Simulation summary

We ran r2SCAN meta-GGA on Ir3Sr2O9 [I23] and found that its plasma frequency is 0.91 eV, its root-mean-square Fermi velocity is 2.19 ×10⁵ m/s, its interconnect figure of merit ρλ is 142 ×10⁻¹⁶ Ω m² and its transport spin polarisation is -99 %.

When hexagonal GaNiMn is calculated with r2SCAN meta-GGA, the plasma frequency is 5.99 eV, the root-mean-square Fermi velocity is 6.73 ×10⁵ m/s, the interconnect figure of merit ρλ is 9.66 ×10⁻¹⁶ Ω m², the minimum plasma frequency is 5.90 eV, the maximum plasma frequency is 6.18 eV and the ρ0λ along the best axis is 8.41 ×10⁻¹⁶ Ω m².

We ran r2SCAN meta-GGA on PdNi3Ca2Ge4 [P-4m2] and found that its plasma frequency is 4.91 eV, its root-mean-square Fermi velocity is 5.63 ×10⁵ m/s, its interconnect figure of merit ρλ is 11.7 ×10⁻¹⁶ Ω m², its minimum plasma frequency is 3.60 eV, its maximum plasma frequency is 5.45 eV and its ρ0λ along the best axis is 9.15 ×10⁻¹⁶ Ω m².

We ran r2SCAN meta-GGA on Ir4ZrSr2Ge3 [P-4m2] and found that its plasma frequency is 3.02 eV, its root-mean-square Fermi velocity is 3.79 ×10⁵ m/s, its interconnect figure of merit ρλ is 21.6 ×10⁻¹⁶ Ω m², its minimum plasma frequency is 2.14 eV, its maximum plasma frequency is 3.37 eV and its ρ0λ along the best axis is 17.2 ×10⁻¹⁶ Ω m².

We ran r2SCAN meta-GGA on Pt5Sr2B4 [C2/m] and found that its plasma frequency is 3.23 eV, its root-mean-square Fermi velocity is 5.26 ×10⁵ m/s, its interconnect figure of merit ρλ is 26.6 ×10⁻¹⁶ Ω m², its minimum plasma frequency is 2.07 eV, its maximum plasma frequency is 3.76 eV and its ρ0λ along the best axis is 18.8 ×10⁻¹⁶ Ω m².

When InAu2Sc [Fm-3m] is calculated with r2SCAN meta-GGA, the plasma frequency is 6.22 eV, the root-mean-square Fermi velocity is 8.06 ×10⁵ m/s and the interconnect figure of merit ρλ is 11.1 ×10⁻¹⁶ Ω m².

When Au4PdTi [C2/m] is calculated with r2SCAN meta-GGA, the plasma frequency is 3.25 eV, the root-mean-square Fermi velocity is 3.95 ×10⁵ m/s, the interconnect figure of merit ρλ is 20.6 ×10⁻¹⁶ Ω m², the minimum plasma frequency is 3.03 eV, the maximum plasma frequency is 3.35 eV and the ρ0λ along the best axis is 19.2 ×10⁻¹⁶ Ω m².

We ran r2SCAN meta-GGA on ZnAuTa2 [P4mm] and found that its plasma frequency is 5.68 eV, its root-mean-square Fermi velocity is 6.03 ×10⁵ m/s, its interconnect figure of merit ρλ is 9.96 ×10⁻¹⁶ Ω m², its minimum plasma frequency is 5.04 eV, its maximum plasma frequency is 5.97 eV and its ρ0λ along the best axis is 8.52 ×10⁻¹⁶ Ω m².

We ran r2SCAN meta-GGA on Mg6AgZn [I4/mmm] and found that its plasma frequency is 6.95 eV, its root-mean-square Fermi velocity is 10.8 ×10⁵ m/s, its interconnect figure of merit ρλ is 11.7 ×10⁻¹⁶ Ω m², its minimum plasma frequency is 6.69 eV, its maximum plasma frequency is 7.08 eV and its ρ0λ along the best axis is 11.3 ×10⁻¹⁶ Ω m².

We ran r2SCAN meta-GGA on AuTa4SiC2 [P-6m2] and found that its plasma frequency is 3.70 eV, its root-mean-square Fermi velocity is 4.52 ×10⁵ m/s, its interconnect figure of merit ρλ is 17.9 ×10⁻¹⁶ Ω m², its minimum plasma frequency is 2.92 eV, its maximum plasma frequency is 4.03 eV and its ρ0λ along the best axis is 14.8 ×10⁻¹⁶ Ω m².

When HgRa2F8 [Immm] is calculated with r2SCAN meta-GGA, the plasma frequency is 0.93 eV, the root-mean-square Fermi velocity is 0.82 ×10⁵ m/s, the interconnect figure of merit ρλ is 71.9 ×10⁻¹⁶ Ω m², the minimum plasma frequency is 0.12 eV, the maximum plasma frequency is 1.59 eV and the ρ0λ along the best axis is 28.4 ×10⁻¹⁶ Ω m².

We ran r²SCAN+rVV10 on Y4InAsTe2 [P2/m] and found that its plasma frequency is 2.33 eV, its root-mean-square Fermi velocity is 4.87 ×10⁵ m/s, its interconnect figure of merit ρλ is 46.4 ×10⁻¹⁶ Ω m², its minimum plasma frequency is 2.14 eV, its maximum plasma frequency is 2.53 eV and its ρ0λ along the best axis is 42.5 ×10⁻¹⁶ Ω m².

We ran r2SCAN meta-GGA on Au2Pt2Ca7 [Imm2] and found that its plasma frequency is 3.10 eV, its root-mean-square Fermi velocity is 4.95 ×10⁵ m/s, its interconnect figure of merit ρλ is 26.3 ×10⁻¹⁶ Ω m², its minimum plasma frequency is 3.05 eV, its maximum plasma frequency is 3.18 eV and its ρ0λ along the best axis is 25.2 ×10⁻¹⁶ Ω m².

When TiMnSi [Pnma] is calculated with r2SCAN meta-GGA, the plasma frequency is 0.90 eV, the root-mean-square Fermi velocity is 1.51 ×10⁵ m/s, the interconnect figure of merit ρλ is 101 ×10⁻¹⁶ Ω m², the minimum plasma frequency is 0.85 eV, the maximum plasma frequency is 0.94 eV and the ρ0λ along the best axis is 91.6 ×10⁻¹⁶ Ω m².

We ran r2SCAN meta-GGA on RuMgB2 [Pnma] and found that its plasma frequency is 2.37 eV, its root-mean-square Fermi velocity is 3.17 ×10⁵ m/s, its interconnect figure of merit ρλ is 30.4 ×10⁻¹⁶ Ω m², its minimum plasma frequency is 1.55 eV, its maximum plasma frequency is 3.09 eV and its ρ0λ along the best axis is 19.8 ×10⁻¹⁶ Ω m².

We ran r2SCAN meta-GGA on TiV6W [Amm2] and found that its plasma frequency is 3.73 eV, its root-mean-square Fermi velocity is 2.50 ×10⁵ m/s, its interconnect figure of merit ρλ is 9.77 ×10⁻¹⁶ Ω m², its minimum plasma frequency is 2.91 eV, its maximum plasma frequency is 4.78 eV and its ρ0λ along the best axis is 6.42 ×10⁻¹⁶ Ω m².

We ran r2SCAN meta-GGA on La2Ni3 [Cmce] and found that its plasma frequency is 2.86 eV, its root-mean-square Fermi velocity is 2.62 ×10⁵ m/s, its interconnect figure of merit ρλ is 16.8 ×10⁻¹⁶ Ω m², its minimum plasma frequency is 2.71 eV, its maximum plasma frequency is 3.01 eV and its ρ0λ along the best axis is 15.9 ×10⁻¹⁶ Ω m².

When Sn2ZnLi2 [I41/amd] is calculated with r2SCAN meta-GGA, the plasma frequency is 1.92 eV, the root-mean-square Fermi velocity is 5.85 ×10⁵ m/s, the interconnect figure of merit ρλ is 85.5 ×10⁻¹⁶ Ω m², the minimum plasma frequency is 1.83 eV, the maximum plasma frequency is 1.96 eV and the ρ0λ along the best axis is 85.4 ×10⁻¹⁶ Ω m².

We ran r2SCAN meta-GGA on FeMnSc [Imma] and found that its plasma frequency is 2.31 eV, its root-mean-square Fermi velocity is 1.75 ×10⁵ m/s, its interconnect figure of merit ρλ is 16.7 ×10⁻¹⁶ Ω m², its minimum plasma frequency is 2.02 eV, its maximum plasma frequency is 2.54 eV and its ρ0λ along the best axis is 14.5 ×10⁻¹⁶ Ω m².

We ran r2SCAN meta-GGA on Ca2IrO4 [P-62m] and found that its plasma frequency is 0.67 eV, its root-mean-square Fermi velocity is 1.19 ×10⁵ m/s, its interconnect figure of merit ρλ is 143 ×10⁻¹⁶ Ω m², its minimum plasma frequency is 0.28 eV, its maximum plasma frequency is 1.10 eV and its ρ0λ along the best axis is 56.0 ×10⁻¹⁶ Ω m².

We ran r2SCAN meta-GGA on NbTa2B2 [P4/mbm] and found that its plasma frequency is 4.70 eV, its root-mean-square Fermi velocity is 6.64 ×10⁵ m/s, its interconnect figure of merit ρλ is 15.3 ×10⁻¹⁶ Ω m², its minimum plasma frequency is 4.32 eV, its maximum plasma frequency is 5.39 eV and its ρ0λ along the best axis is 12.0 ×10⁻¹⁶ Ω m².

We ran r2SCAN meta-GGA on Mn2ScSi2 [I4/mmm] and found that its plasma frequency is 3.50 eV, its root-mean-square Fermi velocity is 4.22 ×10⁵ m/s, its interconnect figure of merit ρλ is 17.3 ×10⁻¹⁶ Ω m², its minimum plasma frequency is 3.34 eV, its maximum plasma frequency is 3.80 eV and its ρ0λ along the best axis is 15.4 ×10⁻¹⁶ Ω m².

We ran r2SCAN meta-GGA on Rh4ThB4 [P42/nmc] and found that its plasma frequency is 3.72 eV, its root-mean-square Fermi velocity is 4.26 ×10⁵ m/s, its interconnect figure of merit ρλ is 16.1 ×10⁻¹⁶ Ω m², its minimum plasma frequency is 2.72 eV, its maximum plasma frequency is 4.13 eV and its ρ0λ along the best axis is 13.3 ×10⁻¹⁶ Ω m².

When Au6La2Si3 [P-62m] is calculated with r2SCAN meta-GGA, the plasma frequency is 3.53 eV, the root-mean-square Fermi velocity is 4.97 ×10⁵ m/s, the interconnect figure of merit ρλ is 20.5 ×10⁻¹⁶ Ω m², the minimum plasma frequency is 2.93 eV, the maximum plasma frequency is 4.50 eV and the ρ0λ along the best axis is 13.6 ×10⁻¹⁶ Ω m².